Calculated properties

We ran DD-RSH-CAM on Si_{Sb} in Al₂AsSb (space group P4̄m2, No. 115) (an ordered alloy) and found that its nearest-neighbour Si–Al distance, charge state 0 is 2.44 Å and its magnitude of the Si displacement from its lattice site for defect charge 0 is 0.07 Å.